With LAK on r2SCAN geometries, we obtain for a Zn atom (bonded to 4 O at 1.91 to 2.04 Å) in amorphous InGaZnO4 of low density (5.24 g/cm³) (defect-free, quenched sample 5) (remark: such values missed their lab check; a learned potential made the glass) a quadrupole coupling C_Q of ⁶⁷Zn of 25.3 MHz.
With LAK on r2SCAN geometries, we obtain for a Zn atom (bonded to 4 O; 2.63 Å from the defect) at interstitial H (charge -1; as a hydroxyl; nearest metals Zn at 2.4 Å, Zn at 2.4 Å, Zn at 2.6 Å, In at 2.9 Å and In at 3.0 Å) in amorphous In-Ga-Zn oxide (In:Ga:Zn = 2:1:2) (remark: such values missed their lab check; a learned potential made the glass; it may ionize in a larger cell; metals trap two of the electrons, and in HSE06 such forms are almost never as stable as charge +1; includes a lasting rearrangement of the glass) a quadrupole coupling C_Q of ⁶⁷Zn of -12.0 MHz.
With r2SCAN with semicore states, we obtain for a Zn atom (bonded to 4 O at 1.90 to 2.16 Å) in amorphous In-Ga-Zn-O (In:Ga:Zn = 1:3:6) (defect-free, quenched sample 3) (remark: such values missed their lab check; a learned potential made the glass) a quadrupole coupling C_Q of ⁶⁷Zn of 32.8 MHz.
With HSE06 on r2SCAN geometries, we obtain for a Zn atom (bonded to 4 O; 3.50 Å from the defect) at an O vacancy holding two H (charge 0; as two H on metals; the missing O was bonded to 2 In and 1 Zn; nearest metals Zn at 1.9 Å, In at 2.0 Å, In at 2.1 Å, In at 3.1 Å and In at 3.4 Å) in amorphous In-Zn-O with In:Zn = 1:1 (remark: such values missed their lab check; a learned potential made the glass; includes a lasting rearrangement of the glass) a quadrupole coupling C_Q of ⁶⁷Zn of -27.8 MHz.
With LAK on r2SCAN geometries, we obtain for a Zn atom (bonded to 4 O; 3.37 Å from the defect) at interstitial H (charge -1; as H on metal; nearest metals Zn at 1.7 Å, Zn at 1.7 Å, In at 2.8 Å, Ga at 3.0 Å and Zn at 3.4 Å) in amorphous In-Ga-Zn-O (In:Ga:Zn = 1:1:4) (remark: such values missed their lab check; a learned potential made the glass; usually not the lowest form at this charge; the sign means little, as η is near 1) a quadrupole coupling C_Q of ⁶⁷Zn of 14.9 MHz.
Calculations on a Zn atom (bonded to 5 O; 3.93 Å from the defect) at interstitial H (charge -1; as a hydroxyl; nearest metals Zn at 2.4 Å, Ga at 2.5 Å, Zn at 2.6 Å, In at 2.8 Å and In at 3.0 Å) in amorphous In-Ga-Zn-O (In:Ga:Zn = 5:1:6) with LAK on r2SCAN geometries (remark: such values missed their lab check; a learned potential made the glass; it may ionize in a larger cell; metals trap two of the electrons, and in HSE06 such forms are almost never as stable as charge +1) yield a quadrupole coupling C_Q of ⁶⁷Zn of -14.4 MHz.
With r2SCAN, we obtain for a Zn atom (bonded to 4 O at 1.93 to 2.05 Å) in amorphous In-Zn oxide (In:Zn = 1:3) (defect-free, quenched sample 4) (remark: such values missed their lab check; a learned potential made the glass) a quadrupole coupling C_Q of ⁶⁷Zn of -17.9 MHz and a field-gradient asymmetry η of 0.83.
Calculations on a Zn atom (bonded to 4 O; 3.14 Å from the defect) at interstitial H (charge -1; as a hydroxyl; nearest metals Ga at 2.4 Å, Ga at 2.5 Å, In at 2.6 Å, Zn at 3.0 Å and In at 3.1 Å) in amorphous In-Ga-Zn-O (In:Ga:Zn = 5:1:3) with r2SCAN (remark: such values missed their lab check; a learned potential made the glass; it may ionize in a larger cell; metals trap two of the electrons, and in HSE06 such forms are almost never as stable as charge +1; includes a lasting rearrangement of the glass) yield a quadrupole coupling C_Q of ⁶⁷Zn of 11.7 MHz and a field-gradient asymmetry η of 0.74.
Calculations on a Zn atom (bonded to 4 O; 3.47 Å from the defect) at an O vacancy holding one H (charge -1; as H on metal; the missing O was bonded to 2 Ga and 2 Zn; nearest metals Zn at 1.9 Å, Ga at 2.1 Å, Ga at 2.1 Å, Zn at 2.2 Å and Zn at 3.2 Å) in amorphous Ga-Zn oxide (Ga:Zn = 1:1) with r2SCAN (remark: such values missed their lab check; a learned potential made the glass; metals trap two of the electrons, and in HSE06 such forms are almost never as stable as charge +1) yield a quadrupole coupling C_Q of ⁶⁷Zn of -12.3 MHz and a field-gradient asymmetry η of 0.80.